Simulation summary

According to DFT (PBE), Mn₂Ir₂SnSi (Pmn2₁, No. 31) (biaxial ε_∥ = -2%, (001) plane) has an average volume per atom of 15.5 Å^3/atom.